{"compound": "Nb4MoSb4", "space_group": "No. 87", "method": "DFT-r2SCAN", "ħω_p (intraband, unscreened) [eV]": 2.46, "smallest principal Drude plasma energy ħω_p [eV]": 1.82, "lowest plasmon energy [eV]": 19.30, "solar-weighted absorptance of an optically thick sample [%]": 46, "daylight transmittance of a 10 nm film [%]": 24, "width of the hyperbolic frequency range [eV]": 0.00}
{"compound": "SrLa4In5", "space_group": "P4/mmm", "method": "DFT-r2SCAN", "ħω_p (intraband, unscreened) [eV]": 3.15, "smallest principal Drude plasma energy ħω_p [eV]": 2.59, "lowest plasmon energy [eV]": 10.16, "quasi-static Q_LSPR (−ε1/ε2) at 633 nm": 0.22, "solar-weighted absorptance of an optically thick sample [%]": 39, "daylight transmittance of a 10 nm film [%]": 22}
{"compound": "La3NiPd2", "space_group": "P21/m", "method": "DFT-r2SCAN", "ħω_p (intraband, unscreened) [eV]": 3.09, "smallest principal Drude plasma energy ħω_p [eV]": 2.54, "lowest plasmon energy [eV]": 10.58, "quasi-static Q_LSPR (−ε1/ε2) at 633 nm": 0.16, "solar-weighted absorptance of an optically thick sample [%]": 43, "daylight transmittance of a 10 nm film [%]": 28}
{"compound": "SrNi2Ga5", "space_group": "No. 71", "method": "DFT-r2SCAN", "ħω_p (intraband, unscreened) [eV]": 4.77, "smallest principal Drude plasma energy ħω_p [eV]": 4.19, "lowest plasmon energy [eV]": 13.62, "quasi-static Q_LSPR (−ε1/ε2) at 633 nm": 0.44, "solar-weighted absorptance of an optically thick sample [%]": 37, "daylight transmittance of a 10 nm film [%]": 28}
{"compound": "BaMgIn", "space_group": "No. 12", "method": "DFT-r2SCAN", "ħω_p (intraband, unscreened) [eV]": 2.91, "smallest principal Drude plasma energy ħω_p [eV]": 2.35, "lowest plasmon energy [eV]": 9.60, "quasi-static Q_LSPR (−ε1/ε2) at 633 nm": 0.08, "solar-weighted absorptance of an optically thick sample [%]": 45, "daylight transmittance of a 10 nm film [%]": 26}
{"compound": "Sc2Cu2Si3", "space_group": "No. 63", "method": "DFT-r2SCAN", "ħω_p (intraband, unscreened) [eV]": 2.90, "smallest principal Drude plasma energy ħω_p [eV]": 1.98, "lowest plasmon energy [eV]": 16.69, "solar-weighted absorptance of an optically thick sample [%]": 47, "daylight transmittance of a 10 nm film [%]": 21, "width of the hyperbolic frequency range [eV]": 0.00}
{"compound": "Cu5AuGa2", "space_group": "No. 139", "method": "DFT-r2SCAN", "ħω_p (intraband, unscreened) [eV]": 8.25, "smallest principal Drude plasma energy ħω_p [eV]": 7.96, "lowest plasmon energy [eV]": 14.85, "quasi-static Q_LSPR (−ε1/ε2) at 633 nm": 0.85, "solar-weighted absorptance of an optically thick sample [%]": 23, "daylight transmittance of a 10 nm film [%]": 31}
{"compound": "MoPd6Sn", "space_group": "No. 123", "method": "DFT-r2SCAN", "ħω_p (intraband, unscreened) [eV]": 3.59, "smallest principal Drude plasma energy ħω_p [eV]": 3.41, "quasi-static Q_LSPR (−ε1/ε2) at 633 nm": 0.04, "solar-weighted absorptance of an optically thick sample [%]": 36, "daylight transmittance of a 10 nm film [%]": 13, "width of the hyperbolic frequency range [eV]": 0.00}
{"compound": "LiMgTl", "space_group": "No. 194", "method": "DFT-r2SCAN", "ħω_p (intraband, unscreened) [eV]": 6.59, "smallest principal Drude plasma energy ħω_p [eV]": 6.47, "lowest plasmon energy [eV]": 10.61, "quasi-static Q_LSPR (−ε1/ε2) at 633 nm": 1.3, "solar-weighted absorptance of an optically thick sample [%]": 22, "daylight transmittance of a 10 nm film [%]": 27}
{"compound": "TiTaTe4", "space_group": "P-3m1", "method": "r²SCAN+rVV10", "ħω_p (intraband, unscreened) [eV]": 3.32, "smallest principal Drude plasma energy ħω_p [eV]": 1.44, "lowest plasmon energy [eV]": 18.03, "solar-weighted absorptance of an optically thick sample [%]": 56, "daylight transmittance of a 10 nm film [%]": 49, "width of the hyperbolic frequency range [eV]": 0.00}
{"compound": "Mn7C3", "space_group": "No. 62", "method": "DFT-r2SCAN", "ħω_p (intraband, unscreened) [eV]": 1.48, "smallest principal Drude plasma energy ħω_p [eV]": 1.12, "lowest plasmon energy [eV]": 22.94, "solar-weighted absorptance of an optically thick sample [%]": 46, "daylight transmittance of a 10 nm film [%]": 21, "width of the hyperbolic frequency range [eV]": 0.00}
{"compound": "Sc3Zr4Al", "space_group": "No. 71", "method": "DFT-r2SCAN", "ħω_p (intraband, unscreened) [eV]": 2.90, "smallest principal Drude plasma energy ħω_p [eV]": 2.09, "lowest plasmon energy [eV]": 14.92, "solar-weighted absorptance of an optically thick sample [%]": 41, "daylight transmittance of a 10 nm film [%]": 19, "width of the hyperbolic frequency range [eV]": 0.00}
{"compound": "Y2Cu2Au", "space_group": "No. 127", "method": "DFT-r2SCAN", "ħω_p (intraband, unscreened) [eV]": 4.32, "smallest principal Drude plasma energy ħω_p [eV]": 4.09, "lowest plasmon energy [eV]": 10.80, "quasi-static Q_LSPR (−ε1/ε2) at 633 nm": 0.66, "solar-weighted absorptance of an optically thick sample [%]": 38, "daylight transmittance of a 10 nm film [%]": 41}
{"compound": "In15SnBi4", "space_group": "No. 123", "method": "r²SCAN+rVV10", "ħω_p (intraband, unscreened) [eV]": 7.22, "smallest principal Drude plasma energy ħω_p [eV]": 7.14, "lowest plasmon energy [eV]": 11.31, "quasi-static Q_LSPR (−ε1/ε2) at 633 nm": 1.2, "solar-weighted absorptance of an optically thick sample [%]": 16, "daylight transmittance of a 10 nm film [%]": 12}
{"compound": "TaCuGe2", "space_group": "P4/nmm", "method": "DFT-r2SCAN", "ħω_p (intraband, unscreened) [eV]": 2.27, "smallest principal Drude plasma energy ħω_p [eV]": 1.76, "lowest plasmon energy [eV]": 19.18, "solar-weighted absorptance of an optically thick sample [%]": 45, "daylight transmittance of a 10 nm film [%]": 16, "width of the hyperbolic frequency range [eV]": 0.00}
{"compound": "MgPd2Zn10", "space_group": "No. 69", "method": "DFT-r2SCAN", "ħω_p (intraband, unscreened) [eV]": 5.97, "smallest principal Drude plasma energy ħω_p [eV]": 5.82, "lowest plasmon energy [eV]": 11.51, "quasi-static Q_LSPR (−ε1/ε2) at 633 nm": 1.1, "solar-weighted absorptance of an optically thick sample [%]": 22, "daylight transmittance of a 10 nm film [%]": 20}
{"compound": "Cu2Sn3", "space_group": "No. 194", "method": "DFT-r2SCAN", "ħω_p (intraband, unscreened) [eV]": 6.87, "smallest principal Drude plasma energy ħω_p [eV]": 6.75, "lowest plasmon energy [eV]": 13.84, "quasi-static Q_LSPR (−ε1/ε2) at 633 nm": 1.3, "solar-weighted absorptance of an optically thick sample [%]": 20, "daylight transmittance of a 10 nm film [%]": 18}
{"compound": "LaPdZn2", "space_group": "No. 63", "method": "DFT-r2SCAN", "ħω_p (intraband, unscreened) [eV]": 4.09, "smallest principal Drude plasma energy ħω_p [eV]": 3.13, "lowest plasmon energy [eV]": 12.04, "quasi-static Q_LSPR (−ε1/ε2) at 633 nm": 0.03, "solar-weighted absorptance of an optically thick sample [%]": 40, "daylight transmittance of a 10 nm film [%]": 22}
{"compound": "La2CoAgC", "space_group": "No. 123", "method": "DFT-r2SCAN", "ħω_p (intraband, unscreened) [eV]": 2.75, "smallest principal Drude plasma energy ħω_p [eV]": 2.65, "lowest plasmon energy [eV]": 11.49, "solar-weighted absorptance of an optically thick sample [%]": 47, "daylight transmittance of a 10 nm film [%]": 29, "width of the hyperbolic frequency range [eV]": 0.00}
{"compound": "CsCl-type LiMg", "method": "DFT-r2SCAN", "ħω_p (intraband, unscreened) [eV]": 7.26, "lowest plasmon energy [eV]": 9.98, "quasi-static Q_LSPR (−ε1/ε2) at 633 nm": 0.98, "solar-weighted absorptance of an optically thick sample [%]": 22, "daylight transmittance of a 10 nm film [%]": 29, "avg. Im ε_inter for λ from 800 to 2500 nm": 8.9}
{"compound": "CaHf2Pd3", "space_group": "No. 123", "method": "DFT-r2SCAN", "ħω_p (intraband, unscreened) [eV]": 4.77, "smallest principal Drude plasma energy ħω_p [eV]": 3.17, "lowest plasmon energy [eV]": 11.51, "quasi-static Q_LSPR (−ε1/ε2) at 633 nm": 0.29, "solar-weighted absorptance of an optically thick sample [%]": 42, "daylight transmittance of a 10 nm film [%]": 44}
{"compound": "Ni21Zn2B20", "space_group": "No. 139", "method": "DFT-r2SCAN", "ħω_p (intraband, unscreened) [eV]": 1.97, "smallest principal Drude plasma energy ħω_p [eV]": 1.80, "lowest plasmon energy [eV]": 21.97, "solar-weighted absorptance of an optically thick sample [%]": 50, "daylight transmittance of a 10 nm film [%]": 29, "width of the hyperbolic frequency range [eV]": 0.00}
{"compound": "SrMg", "space_group": "Pm-3m", "method": "DFT-r2SCAN", "ħω_p (intraband, unscreened) [eV]": 4.71, "lowest plasmon energy [eV]": 8.14, "quasi-static Q_LSPR (−ε1/ε2) at 633 nm": 0.32, "solar-weighted absorptance of an optically thick sample [%]": 35, "daylight transmittance of a 10 nm film [%]": 37, "avg. Im ε_inter for λ from 800 to 2500 nm": 16}
{"compound": "La2Pd6Ge", "space_group": "No. 12", "method": "DFT-r2SCAN", "ħω_p (intraband, unscreened) [eV]": 3.43, "smallest principal Drude plasma energy ħω_p [eV]": 3.05, "lowest plasmon energy [eV]": 10.44, "quasi-static Q_LSPR (−ε1/ε2) at 633 nm": 0.05, "solar-weighted absorptance of an optically thick sample [%]": 46, "daylight transmittance of a 10 nm film [%]": 30}
{"compound": "Hf2CuB2", "space_group": "No. 65", "method": "DFT-r2SCAN", "ħω_p (intraband, unscreened) [eV]": 4.59, "smallest principal Drude plasma energy ħω_p [eV]": 4.20, "lowest plasmon energy [eV]": 19.79, "solar-weighted absorptance of an optically thick sample [%]": 49, "daylight transmittance of a 10 nm film [%]": 38, "width of the hyperbolic frequency range [eV]": 0.00}
{"compound": "Ti3Ta2B6", "space_group": "No. 65", "method": "DFT-r2SCAN", "ħω_p (intraband, unscreened) [eV]": 4.37, "smallest principal Drude plasma energy ħω_p [eV]": 3.29, "lowest plasmon energy [eV]": 22.44, "solar-weighted absorptance of an optically thick sample [%]": 47, "daylight transmittance of a 10 nm film [%]": 25, "width of the hyperbolic frequency range [eV]": 0.00}
{"compound": "Sr5Pd2Ag", "space_group": "I4/mcm", "method": "DFT-r2SCAN", "ħω_p (intraband, unscreened) [eV]": 2.41, "smallest principal Drude plasma energy ħω_p [eV]": 2.25, "lowest plasmon energy [eV]": 6.48, "quasi-static Q_LSPR (−ε1/ε2) at 633 nm": 0.53, "solar-weighted absorptance of an optically thick sample [%]": 42, "daylight transmittance of a 10 nm film [%]": 43}
{"compound": "Ag3Zn6Ga2", "space_group": "No. 12", "method": "DFT-r2SCAN", "ħω_p (intraband, unscreened) [eV]": 6.62, "smallest principal Drude plasma energy ħω_p [eV]": 6.01, "lowest plasmon energy [eV]": 11.01, "quasi-static Q_LSPR (−ε1/ε2) at 633 nm": 1.2, "solar-weighted absorptance of an optically thick sample [%]": 18, "daylight transmittance of a 10 nm film [%]": 14}
{"compound": "Ca3Mg8Zn3", "space_group": "No. 71", "method": "DFT-r2SCAN", "ħω_p (intraband, unscreened) [eV]": 4.93, "smallest principal Drude plasma energy ħω_p [eV]": 4.32, "lowest plasmon energy [eV]": 10.44, "quasi-static Q_LSPR (−ε1/ε2) at 633 nm": 1.8, "solar-weighted absorptance of an optically thick sample [%]": 20, "daylight transmittance of a 10 nm film [%]": 35}
{"compound": "ScAg3Zn2", "space_group": "No. 194", "method": "DFT-r2SCAN", "ħω_p (intraband, unscreened) [eV]": 5.63, "smallest principal Drude plasma energy ħω_p [eV]": 5.39, "lowest plasmon energy [eV]": 10.61, "quasi-static Q_LSPR (−ε1/ε2) at 633 nm": 1.0, "solar-weighted absorptance of an optically thick sample [%]": 30, "daylight transmittance of a 10 nm film [%]": 42}
{"compound": "Ti4GaAsN2", "space_group": "No. 187", "method": "DFT-r2SCAN", "ħω_p (intraband, unscreened) [eV]": 2.79, "smallest principal Drude plasma energy ħω_p [eV]": 2.49, "lowest plasmon energy [eV]": 16.22, "solar-weighted absorptance of an optically thick sample [%]": 43, "daylight transmittance of a 10 nm film [%]": 20, "width of the hyperbolic frequency range [eV]": 0.00}
{"compound": "La6GeAs3Cl2", "space_group": "No. 12", "method": "r²SCAN+rVV10", "ħω_p (intraband, unscreened) [eV]": 3.53, "lowest plasmon energy [eV]": 10.50, "solar-weighted absorptance of an optically thick sample [%]": 63, "daylight transmittance of a 10 nm film [%]": 59, "width of the hyperbolic frequency range [eV]": 0.00, "avg. Im ε_inter for λ from 800 to 2500 nm": 5.0}